{"formula": "YZrFe₃Al", "sg": "P6₃mc", "xc": "r2SCAN", "ΔH_f [eV per atom]": -0.19}
{"formula": "Nb₅S₂", "sg": "I4/mmm", "xc": "r2SCAN+rVV10", "mean atomic volume [Å³/atom]": 17.1}
{"formula": "ordered Mg₀.₇₅Zn₀.₂₅O", "sg": "I4/mmm", "xc": "r2SCAN", "volumetric mass density [g/cc]": 4.47, "E_compound − E_competing phases [meV atom⁻¹]": 22, "cohesive energy E_c [eV per atom]": 4.86}
{"formula": "CuTiO₂", "sg": "Pmm2", "xc": "r2SCAN+U", "volumetric mass density [g/cc]": 5.03, "E_compound − E_competing phases [meV atom⁻¹]": 183, "density of states at the Fermi level [per eV per atom]": 0.11}
{"formula": "Au₂WSiTe₅", "sg": "P1̄", "xc": "r2SCAN+rVV10", "mean atomic volume [Å³/atom]": 27.8}
{"formula": "CuAl₂PN₄", "sg": "Pnma", "xc": "r2SCAN", "ΔH_f [eV per atom]": -0.97}
{"formula": "CsCuF₄", "sg": "I4/mcm", "xc": "PBE0", "mean atomic volume [Å³/atom]": 20.8}
{"formula": "Sb2B9N9", "sg": "P321", "xc": "HSE06", "theoretical energy gap [eV]": 1.47}